Compound & Space group & System & Functional & Remark & Result \\
\hline
trigonal CN$_3$Nb$_3$Zr & No. 156 & phosphorus substitutional on nitrogen (site 1 of 3), on 1 of 12 sublattice sites & PBEsol & - & density of states within about 0.4 eV of the Fermi level 0.385 states/eV per atom \\
β-WB & Cmcm & - & LDA & - & density of states within about 0.4 eV of the Fermi level 0.383 states/eV per atom \\
monoclinic In$_2$Mg$_3$O$_8$Sn & No. 8 & neutral magnesium vacancy (site 1 of 3), simulation box of 28 atoms & HSE06 & - & mean outward shift of the defect site's first shell of neighbours 0.158 Å; largest shift of a host atom 0.236 Å \\
IrTa & - & (101) surface slab, approx. thickness: 11 Å, orientation: {210} (parent cubic basis) & HSE06 & - & density of states within about 0.2 eV of the Fermi level 0.642 states/eV per atom \\
rhombohedral Li$_6$O$_6$U(10$\bar{1}$1) slab & No. 166 & t$_{film}$ = 5.2 Å & PBEsol & - & electron affinity 2.49 eV \\
tetragonal PdPt$_4$Ru & No. 123 & - & GAM & - & density of states within about 0.4 eV of the Fermi level 1.407 states/eV per atom \\
cubic AgInLaMg & No. 216 & tin substitutional on indium, on 1 of 8 sublattice sites & PBEsol & - & density of states within about 0.4 eV of the Fermi level 0.419 states/eV per atom \\
hexagonal Ca$_2$Ga$_6$La(10$\bar{1}$0) slab & No. 191 & t$_{film}$ = 6.4 Å & WC & doubtful: it includes the strain energy of another functional's geometry & surface energy 1.14 J/m2 \\
Ta5Pt3 & Cmmm & - & rVV10 & doubtful: it includes the strain energy of another functional's geometry & energy of formation -0.41 eV/atom \\
tetragonal BiCaMg(100) slab & No. 139 & t$_{film}$ = 4.5 Å & HSE06 & doubtful: this k-mesh is coarse for a metal & ionization energy 3.67 eV \\
triclinic IrLu$_5$O$_{12}$Sc & No. 1 & - & r²SCAN+D3(BJ) & - & volume 12.4 Å³/atom \\
monoclinic CdGa$_4$O$_7$ & No. 15 & - & HSE06 & - & calculated widest gap near the Fermi level 3.836 eV; calculated gap between filled and empty levels 3.836 eV \\